Calculated properties

formula	space group	functional	result
Ca₂Pt₄GaGe₃	P-4m2	r²SCAN	theoretical density 10.23 g/cm³; decomposition energy (negative if stable) 3 meV per atom; cohesive energy Ec 5.01 eV per atom; density of states at the Fermi level 0.51 per eV per atom
Cr₈ZrMo₇F₄₈	R-3	r²SCAN+U	theoretical density 4.14 g/cm³; decomposition energy (negative if stable) 20 meV per atom; density of states at the Fermi level 0.13 per eV per atom
Ba₂CuO₂Cl	R-3m	r²SCAN	theoretical density 4.48 g/cm³; decomposition energy (negative if stable) -39 meV per atom; cohesive energy Ec 4.85 eV per atom
ordered Cd₀.₂₅Zn₀.₇₅S	P-43m	r²SCAN	theoretical density 4.33 g/cm³; decomposition energy (negative if stable) 18 meV per atom; cohesive energy Ec 3.08 eV per atom